Computed values

Formula	Space group	Functional	Result
Sr2MgO2ClBr	I4mm	MS1	hole conductivity effective mass (directional harmonic mean) 1.613 m_0
Mg2Cd3STe4	R3m	rMS-RPBEl	hole conductivity effective mass (directional harmonic mean) 0.310 m_0
SrLaNO	R3m	mBJ	hole conductivity effective mass (directional harmonic mean) 1.808 m_0
Cs₂KRbSe₂	P4̄m2, tetragonal	r²SCAN+rVV10	hole conductivity effective mass (directional harmonic mean) 2.173 m_0
MgSiO3	C2/m	DFT-r2SCAN	hole conductivity effective mass (directional harmonic mean) 2.584 m_0
Ga₄AlP₅	R3m, rhombohedral	optB88-vdW	hole conductivity effective mass (directional harmonic mean) 0.227 m_0
GeSi₉	Imm2, orthorhombic	DFT-PBEsol	hole conductivity effective mass (directional harmonic mean) 0.207 m_0; Voigt–Reuss–Hill shear modulus 60.87 GPa; E_Hill 149.4 GPa; Poisson's ratio from the Hill-averaged bulk and shear moduli 0.227; Vickers hardness (empirical model) 9.191 GPa
KRbS	P63/mmc	AM05	hole conductivity effective mass (directional harmonic mean) 0.745 m_0